crystal	case	theory	remark	result
As on Ga's site with added H near the interface of Al2O3 on As-terminated In0.5Ga0.5As(001)	8.3 Å into the In0.5Ga0.5As from its upper (001) interface with Al2O3, arsenic-terminated (interface 1)	TASK	one site in one model; a metastable level in HSE06; the same calculation in HSE06 missed its lab check	E_t − E_v (0/-1), In0.5Ga0.5As 0.66 eV
Al(CH3)3Cl(ads) → Al(CH3)2Cl(ads) + CH3(ads) on Al3Ta(110) with Al termination	-	harmonic transition-state theory on r2SCAN+rVV10//rev-vdW-DF2	the same calculation in rev-vdW-DF2 missed its lab check on barriers; an earlier saddle may be higher	log₁₀ of the forward rate constant k_f (s⁻¹) at 200 °C 8.7; log₁₀ of the forward rate constant k_f (s⁻¹) at 300 °C 9.4; log₁₀ of the forward rate constant k_f (s⁻¹) at 400 °C 10.0; log10 of the reverse reaction rate per site in s⁻¹ at unit coverages and 300 °C 3.4